Within CCSD(T)//ωB97X-D3(BJ), the gas-phase bond fission of SnHI₂ yielding SnHI + I (remark: not checked against measurements) is found to have a BDE(0 K) of 1.29 eV.

Within PBEsol on HSE06 geometries, antimony on the zirconium site (Sb_{Zr}) in monoclinic zirconium oxide (charge 0, spin 1/2, about C1 symmetry, nucleus: O with 3 Zr at 2.15 to 2.23 Å and 1 Sb at 2.30 Å, 2.3 Å from the atom with the most spin) (remark: this charge is never the stable one) is found to have a ¹⁷O isotropic hyperfine coupling constant of -73.0 MHz, an anisotropic ¹⁷O hyperfine coupling constant b (A∥ = a + 2b) of -17.3 MHz, an eQV_zz/h at the ¹⁷O nucleus of -2.17 MHz and an integrated spin magnetization in the atom's Voronoi volume of 0.121 electrons.

the reaction H2* → 2 H* on Ru(0001) precovered with 2.9 tmm per nm² (1.02 nm² cell, tmm: trimethylenemethane) was studied in harmonic transition-state theory on RPBE//rev-vdW-DF2 (remark: an adsorbed state may be short-lived), where its lg(k_fwd/s⁻¹) at 200 °C equals 12.8, its lg(k_fwd/s⁻¹) at 300 °C equals 12.8 and its lg(k_fwd/s⁻¹) at 400 °C equals 12.9.

Within r²SCAN, Sn substituting for Mo at the (112)[1-10] symmetric tilt grain boundary in C11b MoSi2 (1.22 solute atoms per nm²) is found to have a closest Sn-Si approach of 2.69 Å and a grain boundary expansion relative to the clean boundary, measured along the boundary normal of 0.13 Å.

CH₃O(ads) → CH₃(ads) + O(ads) on the W(110) surface was studied in r2SCAN+rVV10//rev-vdW-DF2 (remark: the same calculation in rev-vdW-DF2 missed its lab check), where its activation barrier relative to the adsorbed reactant equals 1.24 eV.

Within r²SCAN, a Zn atom (bonded to 4 O at 1.87 to 2.18 Å) in a-InGaZnO₄ (low density, 4.75 g/cc) (defect-free, quenched sample 2) (remark: such values missed their lab check; a learned potential made the glass) is found to have a QCC C_Q for Zn-67 of 31.5 MHz and a η (EFG) of 0.86.

CH₂C(C)O(ads) → CHC(C)O(ads) + H(ads) on the Mo(321) surface was studied in harmonic transition-state theory on RPBE//rev-vdW-DF2, where its lg(k_fwd/s⁻¹) at 200 °C equals 6.8, its lg(k_fwd/s⁻¹) at 300 °C equals 7.9, its lg(k_fwd/s⁻¹) at 400 °C equals 8.7 and its log10 of the reverse reaction rate per site in s⁻¹ at unit coverages and 300 °C equals 4.1.

Within B2GP-PLYP-D3(BJ)//ωB97X-D3(BJ), the gas-phase dissociative ionization e⁻ + CoCp(N2) → Co(N2)⁺ + Cp + 2 e⁻ (remark: not checked against measurements) is found to have a thermochemical threshold Eth(0 K) of 10.51 eV.

Aluminum on the zinc site (Al_{Zn}) in wurtzite zinc(II) oxide (charge +1, no free-carrier scattering, 1e20 defects/cm³) was studied in HSE06 (partly with r2SCAN force constants) + T-matrix and Boltzmann transport (remark: the same calculation in r2SCAN missed its lab check on dopants that give free carriers), where its mode-averaged phonon scattering rate at 1.5 THz due solely to defect-induced mass disorder equals 0.25 ns⁻¹, its mode-averaged phonon scattering rate at 2 THz due solely to defect-induced mass disorder equals 0.77 ns⁻¹, its mode-averaged phonon scattering rate at 3 THz due solely to defect-induced mass disorder equals 5.9 ns⁻¹ and its mode-averaged phonon scattering rate at 4 THz due solely to defect-induced mass disorder equals 20 ns⁻¹.

CdBa in Pm-3m (r2SCAN structure) was studied in PBEsol + Boltzmann transport with a constant mean free path (remark: the same calculation in r2SCAN missed its lab check), where its 295 K Hall concentration (unsigned, from the mean Hall coefficient) equals 2.87 ×10²² cm⁻³ and its Hall mobility μH at 295 K per nanometer of mean free path equals 1.34 cm²/Vs.

Within transition-state theory on rev-vdW-DF2//r2SCAN+rVV10, the reaction Si-H* + Ru(cymene)(chd) → Si-Ru(cymene)(chd·H)* (Ru(cymene)(chd) = (1,3-cyclohexadiene)(p-cymene)ruthenium) on Si(100)-(2×1) with two H per dimer, one on each dimer atom (1.18 nm² cell, gas at 10 Pa) (remark: this method missed its lab check on sticking probabilities; a lower path may exist; crowded by its periodic images; the saddle covers only part of the step; with estimated vibrations) is found to have an Arrhenius activation energy referenced to the adsorbed state at 250 °C of 1.42 eV, a log k (base 10, k in s⁻¹) for the surface reaction from the adsorbed state at 250 °C of -0.3 and a log10 of the site-normalised forward rate (s⁻¹) at 250 °C, reverse step neglected of -8.3.

Within harmonic transition-state theory on r2SCAN+rVV10//rev-vdW-DF2, CCC* → C2* + C* on Al/Co-terminated CoAl(110) (remark: the same calculation in rev-vdW-DF2 missed its lab check on barriers; the energy of spin polarization is rev-vdW-DF2's; the program warned about an electronic state; the slab's lower magnetic state isn't used) is found to have a lg(k_fwd/s⁻¹) at 200 °C of 0.7, a lg(k_fwd/s⁻¹) at 300 °C of 2.8 and a lg(k_fwd/s⁻¹) at 400 °C of 4.3.

A surface O atom (bonded to 3 Al, and to Al of the adsorbate; 0.2 Å below the adsorbate-free surface's top heavy atom; one of 3 alike) beside intact adsorbed AlMe2(OiPr) on clean (0001) face of Al₂O₃ in the alpha phase (coverage 0.73 per nm²) was studied in HSE06 ΔSCF on r2SCAN+rVV10 geometries (remark: its lab check passed, but had no case like this; at best metastable, as a reacted form is lower), where its O 1s binding energy (referenced to the vacuum level of the adsorbate-free surface, calibrated to one measured line) equals 536.13 eV and its O 1s binding energy shift relative to the substrate peak equals 0.89 eV.

the gas-phase reaction Zn(dmap)2 + H2O → Zn(OH)(dmap) + Hdmap (dmap: 1-dimethylamino-2-propoxo) was studied in transition-state theory on ωB97M(2)//PBE0-D3(BJ) (remark: not checked against measurements; the saddle lies below the separated products; the reactants first form a complex; the barrier from the reactants' complex may be much higher), where its log10(k′/s⁻¹), with k′ the pseudo-first-order rate constant at 100 Pa co-reactant and 200 °C equals 4.3, its log10(k′/s⁻¹), with k′ the pseudo-first-order rate constant at 100 Pa co-reactant and 300 °C equals 4.0 and its log10(k′/s⁻¹), with k′ the pseudo-first-order rate constant at 100 Pa co-reactant and 400 °C equals 3.8.

the antipolar Pbca phase of Hf₀.₅Zr₀.₅O₂ with Gd substituted on 6.25% of the cation sites and 1.56% of the O sites vacant for charge compensation (clamped to the polar phase's (001) plane at +1% biaxial strain, in its own lowest orientation, one quasi-random Hf15Zr15Gd2O63 cell) was studied in r2SCAN+rVV10, where its cell volume normalised by the number of cation sites equals 33.97 Å³ and its (σxx + σyy)/2 with z along the plane normal, tensile positive equals 2.9 GPa.

Within HISS, substitutional F at the O site in a-InGaZnO with In:Ga:Zn = 3:2:1 (mean over sites, Fermi level at the conduction band minimum, against ½F2 and ½O2) (remark: a learned potential made the glass; not checked against measurements) is found to have a ΔEf (charge +1) of -0.65 eV.

An O atom (bonded to 2 In and 1 Ga; 3.90 Å from the defect) at interstitial H (charge -1; as a hydroxyl; nearest metals Ga at 2.4 Å, In at 2.7 Å, In at 2.7 Å, In at 2.8 Å and In at 2.8 Å) in amorphous oxide with a metal composition of In:Ga:Zn = 2:1:1 was studied in LAK on r2SCAN geometries (remark: such values missed their lab check; a learned potential made the glass; metals trap two of the electrons, and in HSE06 such forms are almost never as stable as charge +1), where its ¹⁷O NMR quadrupolar coupling parameter C_Q equals 4.08 MHz.

Within LAK on r2SCAN geometries, an O atom (bonded to 3 Ga; 2.87 Å from the defect) (the lower in coupling of 2 such) at an O vacancy (charge 0; the missing O was bonded to 2 In and 1 Ga; nearest metals Ga at 1.6 Å, In at 1.9 Å, In at 2.4 Å, Ga at 3.0 Å and Ga at 3.4 Å) in amorphous In-Ga oxide (In:Ga = 1:2) (remark: such values missed their lab check; a learned potential made the glass) is found to have a ¹⁷O NMR quadrupolar coupling parameter C_Q of 5.95 MHz.

the removal of NH₂ from gaseous SnH₂(NH₂) to leave SnH₂ was studied in PBE0-D3(BJ)//ωB97X-D3(BJ) (remark: not checked against measurements), where its BDE(0 K) equals 2.10 eV.

polar o-HfO₂ with 3.12% of the cations replaced by Mg and 1.56% of the O sites left vacant as compensation ((111) film at +3% biaxial strain, one quasi-random Hf31MgO63 cell, single domain, axis 1 the long one and 3 along the polarization as counted from fluorite) was studied in GGA-PBEsol (remark: not checked against measurements), where its e31 equals -3.00 C m⁻², its e32 equals -1.90 C m⁻², its e15 equals -0.46 C m⁻² and its e24 equals 0.78 C m⁻².

lanthanum-doped wurtzite Al₀.₇₅Sc₀.₂₅N (16.7% of cation sites) (stress-free, one quasi-random Al28Sc12La8N48 cell, single domain) was studied in HSE (remark: not checked against measurements), where its e33 equals 2.00 C m⁻², its e31 equals -0.64 C m⁻², its e15 equals -0.51 C m⁻² and its clamped-film piezoelectric coefficient e31,f equals -1.71 C m⁻².

Bis(ethylcyclopentadienyl)ruthenium adsorbed on a full inhibitor layer of (tert-butyl)(dimethylamino)dimethylsilane (bound by SiMe2(tBu)(NMe2) + H* → SiC6H15* + C2H7N; 0.7 per nm²) on methylated amorphous SiO2 (a model of SiOCH), with 2.8 Si-CH3 and 1.4 OH per nm² (1.45 nm² cell) was studied in transition-state theory on rev-vdW-DF2//r2SCAN+rVV10 (remark: not checked against measurements; one patch of a glass that a learned potential made; the slab may have a lower form; with estimated vibrations), where its Arrhenius parameter Ea of molecular desorption at 250 °C equals 0.64 eV, its log10 of the molecular desorption rate constant in s⁻¹ at 150 °C equals 10.6, its log10 of the molecular desorption rate constant in s⁻¹ at 250 °C equals 12.1 and its log10 of the molecular desorption rate constant in s⁻¹ at 350 °C equals 13.1.

Platinum on the tantalum site (Pt_{Ta}) in tantalum disilicide in P6₂22 was studied in r²SCAN (remark: not checked against measurements), where its formation energy above that of the most favorable Pt site, at the Ta-rich extreme where the formation energy of a native defect falls to zero equals 3.54 eV, its formation energy above that of the most favorable Pt site, at the Si-rich extreme where the formation energy of a native defect falls to zero equals 0.00 eV and its relative formation energy of Pt (most stable site = 0) at chemical potentials midway between the two limits equals 0.42 eV.

Within r²SCAN, yttrium-doped wurtzite Al₀.₆₇Sc₀.₃₃N (8.33% of cation sites) ((0001) film at +2% biaxial strain, one quasi-random Al28Sc16Y4N48 cell, single domain) (remark: the same calculation in r2SCAN+rVV10 missed its lab check) is found to have a piezoelectric modulus d33,f of a laterally clamped film along the surface normal of 20.27 pm/V.

surface-bound HCO on aluminum-terminated θ-CuAl₂(001) was studied in rev-vdW-DF2, where its Bader charge on the adsorbate (net) equals -1.99 e, its adsorption-induced work function shift Δφ for a surface area of 1.46 nm² per adsorbate equals 0.20 eV and its wavenumber of the stiffest harmonic adsorbate mode equals 2920 cm^-1.

Within DFT-LDA, RP-phase Sr₃Ti₂O₇ with 2 Pb_Sr per 2 f.u. (lowest arrangement found, stress-free, space group P-1, the ideal Ruddlesden-Popper cell's axes a ≤ b, single domain at 0 K and fixed strain) (remark: the same calculation in r2SCAN+rVV10 missed its lab check) is found to have an effective dielectric constant along the a axis over a ±1 MV/cm field range of 118, an induced polarization along the a axis at E = 1 MV/cm of 10.39 μC/cm2 and an energy storage density at 1 MV/cm along the a axis of 4.84 J/cm³.

Within r2SCAN+rVV10//rev-vdW-DF2, cyclo[CCH₂CH₂CH(O)CHCH₂CH₂CH]_ad + O_ad → cyclo[CCH(O)CH₂CH₂CCHCH₂CH₂]_ad + OH_ad on the (211) surface of Rh (remark: not checked against measurements; the slab's lower magnetic state isn't used) is found to have a reaction energy for separately adsorbed reactants and products of -0.69 eV.

Within r²SCAN, Cl_Si at the (112)[1-10] symmetric tilt grain boundary in C11b WSi₂ (one solute atom per 0.82 nm²) (remark: not checked against measurements) is found to have a Rice-Wang change in work of separation per solute atom, solute at its most stable site on either fracture surface (negative if embrittling) of -2.97 eV, a W_sep(segregated) − W_sep(clean), solute at the lowest-energy site on either fracture surface of -0.58 J/m2 and an energy to transfer the solute from a substitutional site in bulk WSi₂ to its most stable site on either fracture surface of -5.45 eV.

An In atom (bonded to 5 O; 3.33 Å from the defect) at an O vacancy holding two H (charge 0; as two H on metals; the missing O was bonded to 1 In and 3 Zn; nearest metals Zn at 1.9 Å, Zn at 1.9 Å, In at 2.1 Å, Zn at 2.2 Å and In at 3.6 Å) in amorphous In-Ga-Zn oxide (In:Ga:Zn = 5:1:6) was studied in r²SCAN (remark: not checked against measurements; a learned potential made the glass; with the core hole its sign may differ), where its In 1s BE shift (initial state only) vs. mean In BE of the defect-free film equals 0.09 eV and its initial-state In 1s core-level binding energy shift relative to the same atom in the defect-free structure equals 0.10 eV.

the surface reaction SiCl₄* → SiCl₃* + Cl* on the Si-terminated MnP-type RhSi(011) surface (axes b < a < c) was studied in r2SCAN+rVV10//rev-vdW-DF2 (remark: the same calculation in rev-vdW-DF2 missed its lab check), where its activation barrier relative to the adsorbed reactant equals 1.02 eV and its transition-state energy relative to the gas-phase reactant equals 0.51 eV.

An O atom (neighbours Ga at 1.93 Å (which has 5 O), Zn at 2.02 Å (5 O), In at 2.24 Å (6 O), In at 2.26 Å (6 O)) in amorphous oxide with a metal composition of In:Ga:Zn = 4:2:3 (defect-free, quenched sample 2, 1 eV broadening, energy scale calibrated to ZnO's measured peak) was studied in r2SCAN with half a core hole (remark: not checked against measurements; a learned potential made the glass), where its oxygen K-edge photoabsorption cross section at peak 1 of 2 equals 0.96 Mb and its absolute height of the 2nd of 2 peaks in the oxygen K-edge absorption spectrum equals 1.12 Mb.

Within LC-ωPBE-D3(BJ)/SMD//B3LYP-D4, the aqueous cleavage of the Hf-O bond of Hf(OH)3-OY(OH)2(H2O) (a cluster model of doped or mixed HfO2) by HF (3 further explicit waters, etchant at 1 mol/L, a path on which the metal first binds the new group) (remark: this method missed its lab check; the metal has fewer neighbors than in many solids, so may react far more easily than its film; the metal may hold too few waters; ωB97M-V's barriers on metals are below measured ones; forms with a further bridge, which can be much lower, were left out) is found to have a ΔG‡ at 25 °C (maximum rise in G from the reactants or any prior minimum) of 62.9 kJ mol⁻¹ and a common logarithm of the transition-state theory (TST) rate per bond per second in 1 molar etchant at 25 °C of 1.8.